First-principles data

When ordered CdS0.25Se0.75 (#160) (-2% biaxial strain in the (0001) plane) is calculated with Stillinger-Weber (force field) (remark: without LO-TO splitting), the top zone-centre optical mode is 368 1/cm.

We ran HSE06 hybrid DFT on La2IrAg (P4/mmm) and found that its near-Fermi-level density of states (DOS, window half-width ≈ 0.2 eV) is 0.595 states/eV per atom, its Fermi velocity averaged over the Fermi surface is 6.584 10⁵ m/s, its isotropic shear modulus μ (Hill approximation) is 26.09 GPa, its Young's modulus (Voigt–Reuss–Hill average) is 70.54 GPa, its elastic stiffness c11 is 115.0 GPa and its elastic stiffness c12 is 58.08 GPa.

When LaPd4Zn (Cmmm) (-4.5% biaxial strain in the (100) plane) is calculated with PET-OMat-S (machine-learned potential), the atomic volume is 18 Å³ per atom.

We ran r2SCAN meta-GGA on LaPdGe2Si (#107) and found that its length of lattice vector a is 4.480 angstrom, its lattice parameter c is 9.752 angstrom, its density is 7.105 g/cm³, its mean distance to the closest neighbouring atom is 2.609 angstrom, its shortest bond length from Ge to its first coordination sphere is 2.517 angstrom and its distance from germanium to the furthest atom in its first coordination sphere is 2.613 angstrom.

We ran GGA-PBEsol on ordered MgS0.8Te0.2 (#119) (-1% biaxial strain in the (001) plane) and found that its atomic volume is 24 Å³ per atom.

We ran HSE06+D3 on ordered BaI1.5Br0.5 (#115) and found that its calculated band gap is 4.6 eV.

When Rb2As2Cl3F5 (#1) is calculated with HSE06 hybrid DFT (remark: doubtful: it includes the strain energy of another functional's geometry), the E_mix (ref. RbAsF4 and RbAsCl4, both C2) is -12.16 meV/atom.

When ordered WSe1.5Te0.5 (#156) is calculated with HSE06 hybrid DFT, the calculated band gap is 1.3 eV.

When lithium lutetium scandium telluride (Li3Lu2ScTe6) (#162) is calculated with MACE-MPA-0 (machine-learned potential), the transverse acoustic velocity vT in polycrystalline form is 1.857 km/s and the ΘD (elastic) is 204.1 K.

When the Sc-Ir-Ga compound Sc3IrGa5 (#189) is calculated with PET-OMat-S (machine-learned potential), the isotropic shear modulus μ (Hill approximation) is 59.57 GPa, the Young's modulus (Voigt–Reuss–Hill average) is 148.3 GPa, the elastic stiffness c11 is 165.3 GPa, the elastic stiffness c12 is 50.61 GPa, the elastic stiffness c13 is 72.49 GPa and the elastic stiffness c33 is 149.4 GPa.

We ran HSE12 on copper chromium sulfide (Cu2CrS4) (#121) and found that its calculated band gap is 1.5 eV.

We ran HSE06 hybrid DFT on YHfP2 (R-3m) and found that its wavenumber of the lowest-lying optical phonon at the Brillouin zone centre (negative if imaginary) is 127.1 1/cm.